Computed values

Q: What does r²SCAN with a full core hole give for an O atom (of a hydroxyl; neighbours Zn at 2.12 Å (which has 4 O), Zn at 2.13 Å (4 O), In at 2.21 Å (6 O); H at 0.996 Å; 1.0 Å from the defect) at interstitial H (charge +1; as a hydroxyl; nearest metals Zn at 2.5 Å, In at 2.6 Å, Zn at 2.6 Å, In at 2.8 Å and In at 3.0 Å) in a-InGaZnO4 (low density, 4.75 g/cc) (broadening of 1 eV, energy axis shifted so the ZnO peak matches experiment) (remark: such values missed their lab check; a learned potential made the glass)?
A: The onset of the O K-edge absorption (where the cross-section reaches 0.25 Mb) is 533.19 eV, the centroid of the O K-edge absorption (over 528 to 548 eV) is 539.21 eV, the peak energy of the O K-edge absorption (1st of 3 peaks) is 534.0 eV, the peak energy of the O K-edge absorption (2nd of 3 peaks) is 537.6 eV and the peak energy of the O K-edge absorption (3rd of 3 peaks) is 540.3 eV.

Q: What does HSE06-D3(BJ)//r²SCAN+rVV10 with a ωB97M-V cluster correction give for the reaction O-H* + In(NMe2)3 → O-In(NMe2)2* + HNMe2 (first ligand exchange) on hydroxylated α-cristobalite SiO2(101) (single silanols, 4.9 OH/nm²) (slab area 1.63 nm² per cell) (remark: not checked against measurements; other bonds change too)?
A: The reaction energy (from the separated reactants to the separated products) is -2.64 eV, the reaction energy (from the separated reactants to the adsorbed products, before desorption) is -3.60 eV and the desorption energy of the gaseous product is 0.95 eV.

Q: What does PBEsol give for P21/c-phase Hf0.5Zr0.5O2 with an uncompensated oxygen-vacancy concentration of 1.56% of oxygen sites (εxx = εyy = +2% referred to the polar phase's (001) plane, this phase's own lowest-energy orientation, one SQS realization, Hf16Zr16O63) (remark: not checked against measurements)?
A: The energy relative to the polar Pca21 film is -80.4 meV per formula unit.

Q: What does LAK on r²SCAN geometries give for a Zn atom (bonded to 4 O at 1.94 to 1.97 Å) in amorphous Ga-Zn oxide (Ga:Zn = 1:2) (defect-free, quenched sample 5) (remark: such values missed their lab check; a learned potential made the glass)?
A: The quadrupole coupling C_Q of ⁶⁷Zn is -19.6 MHz.

Q: What does PBEsol ΔSCF on r²SCAN geometries give for O on C's site next to interstitial H in 4H-SiC in P63mc (4H polytype, charge -1, on the C site with 4 Si at 1.89 Å, atom: Si with 1 H at 1.63 Å, 1 O at 1.70 Å and 3 C at 1.86 to 1.94 Å, 1.6 Å from the defect) (remark: such values missed their lab check; the frozen core may make Si's shifts 10 to 20% too large)?
A: The core-level Si 2p binding-energy shift (relative to the same site in the perfect crystal) is -0.02 eV and the core-level Si 2p binding-energy shift (relative to the mean over Si's sites in the perfect crystal) is 0.00 eV.

Task: estimate the r²SCAN with semicore states result for an O atom (bonded to 3 Ga at 1.82 to 1.88 Å) in amorphous In-Ga oxide (In:Ga = 1:1) (defect-free, quenched sample 8) (remark: such values missed their lab check; a learned potential made the glass).
Answer: quadrupole coupling C_Q of ¹⁷O 5.42 MHz

Q: What does LAK on r²SCAN geometries give for an In atom (bonded to 6 O; to 5 O without the defect; 2.98 Å from the defect) at an O vacancy holding two H (charge +2; as one H on metal and a hydroxyl; the missing O was bonded to 3 In and 1 Ga; nearest metals Ga at 1.8 Å, In at 2.2 Å, In at 2.5 Å, In at 2.8 Å and In at 3.6 Å) in amorphous 10:1:1 indium-gallium-zinc oxide (remark: such values missed their lab check, which had only other elements; a learned potential made the glass; includes a lasting rearrangement of the glass; the sign means little, as η is near 1)?
A: The quadrupole coupling C_Q of ¹¹⁵In is -200 MHz.

Task: estimate the dielectric-dependent r²SCAN hybrid on r²SCAN geometries result for N substituting for C at the 90° Shockley partial in cubic C in Fd-3m (Burgers vector 1/6⟨112⟩, line along ⟨110⟩, glide plane (111), core structure: glide set, with the double-period reconstruction, one defect per 10.1 Å of line) (remark: the same calculation in r2SCAN missed its lab check in Si).
Answer: binding energy to the dislocation (positive if they attract, Fermi level at mid-gap, charge 0 at the core and +1 in the bulk) 1.67 eV

Task: estimate the PBEsol result for a single Nb adatom on bare GaN(10-10) (remark: the same calculation in r2SCAN+rVV10 missed its lab check on barriers; the adatom is metastable, as it's lower once it enters or rearranges the surface; assumes that the spin changes freely along the path).
Answer: hopping diffusion barrier in the easiest direction 1.603 eV and hopping diffusion barrier in the second easiest direction 3.907 eV

Q: What does r²SCAN+rVV10 give for a Pca2_1 Hf0.5Zr0.5O2(111) ferroelectric capacitor with Rh(111) electrodes under short-circuit boundary conditions (6 cation planes thick, ordered alloy, fcc Rh strained to fit the film, abrupt single-domain model, polarization counted from cubic fluorite, with 1/2 N added for each outermost cation at its top interface, at the bottom electrode) (remark: this method missed its lab check; includes any change in the interface's bonding)?
A: The change in the electron barrier on polarization switching (pointing away from the electrode minus toward it) is -0.07 eV and the effective screening length is -0.010 Å.

Q: What does r²SCAN+rVV10 give for Pca2₁ HfO2 with 6.25% La on cation sites, compensated by vacancies on 1.56% of O sites ((111) film, equibiaxial strain 0%, one SQS realization, cell contents Hf30La2O63)?
A: The mean polar displacement of the anions from their fluorite sites is 0.276 Å.

Q: What does rev-vdW-DF2 + harmonic transition-state theory give for outward diffusion of B at the W(110) surface (1.8 B atoms/nm², from its most stable site up to 2.15 Å deep to that on the surface) (remark: not checked against measurements; a lower route may have been missed)?
A: The log10 of the rate constant in s⁻¹ (200 °C) is -1.2, the log10 of the rate constant in s⁻¹ (300 °C) is 1.4 and the log10 of the rate constant in s⁻¹ (400 °C) is 3.2.

Task: estimate the r2SCAN result for the complex formed by a Mg dopant on a Sc site and a Zr dopant on a Sc site in cubic Sc2O3 (lowest-energy configuration for each charge state) (remark: not checked against measurements).
Answer: lowest principal value of the elastic dipole (positive if it expands the crystal) (charge 0) -0.3 eV, middle principal value of the elastic dipole (positive if it expands the crystal) (charge 0) -0.1 eV and highest principal value of the elastic dipole (positive if it expands the crystal) (charge 0) 0.7 eV

Q: What does harmonic transition-state theory on r²SCAN+rVV10//rev-vdW-DF2 give for the surface reaction CH2CCHN* → CH2CCN* + H* over θ-CuAl2(101) (Al/Cu termination) (remark: the same calculation in rev-vdW-DF2 missed its lab check on barriers; the surface itself rearranges)?
A: The log10 of the forward rate constant in s⁻¹ (200 °C) is -0.6, the log10 of the forward rate constant in s⁻¹ (300 °C) is 1.8, the log10 of the forward rate constant in s⁻¹ (400 °C) is 3.6 and the log10 of the backward rate constant in s⁻¹ (300 °C, per site at unit coverages) is 5.6.

Task: estimate the RPBE on r²SCAN+rVV10 geometries result for one Zr atom on free-standing monolayer 1H-WS2 with two neighbouring empty S columns (remark: not checked against measurements; a trap on the path costs more to leave; leaving the opening costs more).
Answer: barrier to pass through the sheet from where it lands 3.71 eV

Task: estimate the harmonic transition-state theory on optB88-vdW//rev-vdW-DF2 result for the SiH3CH3* → SiH2CH3* + H* step on a RhSi(011) surface (MnP type, b < a < c) terminated by Si and precovered with 12.6 Si atoms per nm² (cell cross-section 1.58 nm^2) (remark: the same calculation in rev-vdW-DF2 missed its lab check on clean surfaces' barriers; the search may have missed a lower arrangement of the layer).
Answer: log10 of the forward rate constant in s⁻¹ (200 °C) 5.4, log10 of the forward rate constant in s⁻¹ (300 °C) 6.5, log10 of the forward rate constant in s⁻¹ (400 °C) 7.3, log10 of the backward rate constant in s⁻¹ (300 °C, per site at unit coverages) 1.0 and log10 of the reaction probability per collision from the gas (300 °C) -4.9